Computed values

compound; space group; system; method; remark; result
Sn₄GaS₈; F4̄3m; -; PET-OMat-S (machine-learned potential); -; "Voigt–Reuss–Hill shear modulus 13.49 GPa; polycrystalline Young's modulus (Hill) 36.44 GPa; elastic modulus C11 54.25 GPa; elastic modulus C12 33.94 GPa; elastic modulus C44 16.31 GPa; ν_VRH 0.351"
Zr₄C₂AsSe; P6̄m2; -; PET-MAD-S 1.6 (machine-learned potential); -; wavenumber of the lowest-lying optical phonon at the Brillouin zone centre (negative if imaginary) 93.36 cm⁻¹
In3AlP3As; Cm; +1.2% biaxial strain in the (010) plane; r²SCAN; -; electron effective mass m* 0.09 mₑ
Zr4FeGa; P4/mcc; -; PBEsol; -; near-Fermi-level density of states (DOS, window half-width ≈ 0.4 eV) 1.276 states/eV per atom
Na₃Cu₃P₂S₈; P1; -; r²SCAN; doubtful; harmonic mean of the directional hole effective masses 1.152 mₑ
Cs₄BeAs₂; R3̄m; -; LAK; -; mean atomic volume 44 Å³/atom
Mg₂SnZnO₄; P2/m; -; TM; doubtful; electron effective mass m* 0.65 mₑ
CdHg2ZnTe4; P-4m2; -; HSE06; -; formation energy from the elements -0.4 eV/atom
PbRh2S6; P-31m; -; PBEsol; -; mean atomic volume 19 Å³/atom
RaTiSeO6; P312; at 6 GPa; r²SCAN; -; mean atomic volume 14 Å³/atom
ScAgZnAl; F4̄3m; -; mBEEF; -; formation energy from the elements -0.4 eV/atom
Cu₄Zn₂SnGeSe₈; C2; at 1.5 GPa; vdW-DF2; -; mean atomic volume 25 Å³/atom